Calculated properties

AuMg₃ in #194 / GGA-PBE / near-Fermi-level density of states (DOS, window half-width ≈ 0.4 eV): 0.330 states/eV per atom
LiMg₆MnO₈ in #123 / GGA-PBE / near-Fermi-level density of states (DOS, window half-width ≈ 0.4 eV): 0.037 states/eV per atom / spin polarisation of the electronic states near the Fermi level: 79.48 % / maximum atom-resolved spin moment: 3.917 μ_B
InAlAsSb in #160, neutral Sb-on-Al antisite (Sb_Al), simulation box of 28 atoms / GGA-PBE / near-Fermi-level density of states (DOS, window half-width ≈ 0.4 eV): 0.419 states/eV per atom
Ti₂SiGe in #47, Ga atom occupying a Si lattice site (Ga_Si), on 1 of 8 sublattice sites / DFT-LDA / near-Fermi-level density of states (DOS, window half-width ≈ 0.4 eV): 0.629 states/eV per atom
niobium monohydride in #139 / optB88-vdW / near-Fermi-level density of states (DOS, window half-width ≈ 0.4 eV): 0.523 states/eV per atom
TiTaNbC₃ in #156, Pb atom occupying a Nb lattice site (Pb_Nb), on 1 of 4 sublattice sites / GGA-PBE / near-Fermi-level density of states (DOS, window half-width ≈ 0.4 eV): 0.365 states/eV per atom
SnGe₉ in #160 / r²SCAN / near-Fermi-level density of states (DOS, window half-width ≈ 0.4 eV): 0.036 states/eV per atom
CSi₃ in #6, Al atom occupying a Si lattice site (Al_Si) (site 9 of 9), on 1 of 18 sublattice sites / DFT-LDA / near-Fermi-level density of states (DOS, window half-width ≈ 0.4 eV): 0.124 states/eV per atom
Pt₆GaBi in #123, Hg atom occupying a Ga lattice site (Hg_Ga), on 1 of 4 sublattice sites / revTPSS / near-Fermi-level density of states (DOS, window half-width ≈ 0.4 eV): 0.510 states/eV per atom
CoNiRuSi6 in Imm2 / PW91 / near-Fermi-level density of states (DOS, window half-width ≈ 0.4 eV): 0.356 states/eV per atom
VTiCN in #160 / GGA-PBE / near-Fermi-level density of states (DOS, window half-width ≈ 0.4 eV): 0.442 states/eV per atom
B2 NiMn, Pt atom occupying a Ni lattice site (Pt_Ni), 25% Pt doping / GGA-PBE / near-Fermi-level density of states (DOS, window half-width ≈ 0.4 eV): 0.719 states/eV per atom / spin polarisation of the electronic states near the Fermi level: -37.50 % / M_tot per cell: 17.49 μ_B / maximum atom-resolved spin moment: 3.528 μ_B
Mg₃CuO₄ in #221 / GGA-PBEsol / near-Fermi-level density of states (DOS, window half-width ≈ 0.4 eV): 0.167 states/eV per atom
Nb₃CN₂ in #187 / GGA-PBEsol / near-Fermi-level density of states (DOS, window half-width ≈ 0.4 eV): 0.390 states/eV per atom
ZrTaB₄ in #191, W atom occupying a Zr lattice site (W_Zr), on 1 of 4 sublattice sites / rSCAN / near-Fermi-level density of states (DOS, window half-width ≈ 0.4 eV): 0.275 states/eV per atom
Au₆SnGe in #25 / GGA-PBEsol / near-Fermi-level density of states (DOS, window half-width ≈ 0.4 eV): 0.295 states/eV per atom
Nb₆AlAu in #200 / DFT-LDA (remark: doubtful) / near-Fermi-level density of states (DOS, window half-width ≈ 0.4 eV): 1.273 states/eV per atom
Zr₃WTiC₅ in #160, Hf atom occupying a Zr lattice site (Hf_Zr) (site 3 of 3), 11.1% Hf doping / GGA-PBE (remark: doubtful: the cells may differ in a second way, such as a distortion that only some of them made, so their differences needn't come from the stated change) / near-Fermi-level density of states (DOS, window half-width ≈ 0.4 eV): 0.241 states/eV per atom
ZrSnSe₄ in #10, Te atom occupying a Se lattice site (Te_Se) (next to 2 Sn and 1 Zr), on 1 of 16 sublattice sites / DFT-LDA / near-Fermi-level density of states (DOS, window half-width ≈ 0.4 eV): 0.292 states/eV per atom
GaAl in #12, neutral missing Ga atom (v_Ga), simulation box of 36 atoms / r²SCAN / near-Fermi-level density of states (DOS, window half-width ≈ 0.4 eV): 0.374 states/eV per atom
pyrite-type gold diantimonide, Ag atom occupying an Au lattice site (Ag_Au), on 1 of 8 sublattice sites / DFT-LDA / near-Fermi-level density of states (DOS, window half-width ≈ 0.4 eV): 0.400 states/eV per atom
ZrSnS₂Te₂, atomically thin sheet / WC / near-Fermi-level density of states (DOS, window half-width ≈ 0.4 eV): 0.297 states/eV per atom
ZrTa₄C₅ in #166, Cl atom occupying a C lattice site (Cl_C) (site 2 of 3), on 1 of 20 sublattice sites / GGA-PBEsol / near-Fermi-level density of states (DOS, window half-width ≈ 0.4 eV): 0.295 states/eV per atom
Sr₂PdAu₃Ge₄ in #21 / GGA-PBEsol / near-Fermi-level density of states (DOS, window half-width ≈ 0.4 eV): 0.382 states/eV per atom / SrPd₂Ge₂–SrAu₂Ge₂ mixing energy (I4/mmm endmembers as reference): -0.595 meV atom⁻¹
PdNiGeSi in #11, neutral missing Ge atom (v_Ge), simulation box of 32 atoms / r²SCAN / near-Fermi-level density of states (DOS, window half-width ≈ 0.4 eV): 0.322 states/eV per atom
R8 germanium, (0001) biaxial strain, ε∥ = +1% / GFN1-xTB (tight binding) / near-Fermi-level density of states (DOS, window half-width ≈ 0.4 eV): 0.152 states/eV per atom
CoNi₃Si₄ in #146 / r²SCAN (remark: doubtful: the average over energy may be far from the value at the Fermi level itself, and can even change the other way) / near-Fermi-level density of states (DOS, window half-width ≈ 0.4 eV): 0.277 states/eV per atom
V₂AlO₄ in #141 / r²SCAN (remark: doubtful) / near-Fermi-level density of states (DOS, window half-width ≈ 0.4 eV): 0.243 states/eV per atom
Bi3Fe2NiS8 in R3m / PW91 (remark: doubtful) / near-Fermi-level density of states (DOS, window half-width ≈ 0.4 eV): 0.678 states/eV per atom / spin polarisation of the electronic states near the Fermi level: -6.20 % / maximum atom-resolved spin moment: 3.134 μ_B
C15 HfNi₂, Ti atom occupying a Hf lattice site (Ti_Hf), on 1 of 8 sublattice sites / optB86b-vdW / near-Fermi-level density of states (DOS, window half-width ≈ 0.4 eV): 0.840 states/eV per atom
TiNb3Al2C2 in P3m1 / DFT-LDA / near-Fermi-level density of states (DOS, window half-width ≈ 0.4 eV): 0.355 states/eV per atom
Ta2AsP in Imm2, neutral P vacancy, 36-atom cell / r²SCAN / near-Fermi-level density of states (DOS, window half-width ≈ 0.4 eV): 0.263 states/eV per atom